formula  space group  theory  E_form [eV atom⁻¹]
HfZr6CN6  Cm  LDA  -2.04
Mo2S3Se  P-6m2  PBE+D3(BJ)  -0.92